Computed values

monoclinic SiTeS (P21/c) | r²SCAN+rVV10 | lowest hole effective mass in any crystal direction 1.53 m_e | largest principal effective mass of holes 2.62 m_e | splitting between the spin-up and spin-down valence band maxima 0.00 eV | energy separation between the highest and second-highest valence bands at the VBM k-point 0.19 eV
rhombohedral ZnSiF6 (R-3) | r²SCAN+rVV10 | lowest hole effective mass in any crystal direction 4.16 m_e | largest principal effective mass of holes 5.04 m_e | splitting between the spin-up and spin-down valence band maxima 0.00 eV | energy separation between the highest and second-highest valence bands at the VBM k-point 0.14 eV
GeSeS (P21/c) | r²SCAN+rVV10 | lowest hole effective mass in any crystal direction 1.41 m_e | largest principal effective mass of holes 5.77 m_e | splitting between the spin-up and spin-down valence band maxima 0.00 eV | energy separation between the highest and second-highest valence bands at the VBM k-point 0.24 eV
perovskite CrScO3 | r²SCAN+U+rVV10 | lowest hole effective mass in any crystal direction 3.45 m_e | largest principal effective mass of holes 7.57 m_e | splitting between the spin-up and spin-down valence band maxima 0.00 eV | energy separation between the highest and second-highest valence bands at the VBM k-point 0.21 eV
MgCdSe2 (Pna21) | r²SCAN+rVV10 | lowest hole effective mass in any crystal direction 1.55 m_e | largest principal effective mass of holes 1.59 m_e | splitting between the spin-up and spin-down valence band maxima 0.00 eV | energy separation between the highest and second-highest valence bands at the VBM k-point 0.01 eV